compound	system	method	remark	molecular adsorption energy (negative if bound) [eV]
pristine W(110)	H2 adsorbed on a full inhibitor layer of trimethoxy(phenyl)silane (bound by SiPh(OMe)3 → SiC9H13O3* + ½ H2; 1.3 per nm²), 1.48 nm² cell	optB88-vdW//r2SCAN+rVV10	r2SCAN+rVV10 missed its lab check on layers' densities and losses; some of the layer's molecules broke further as it was packed	-0.12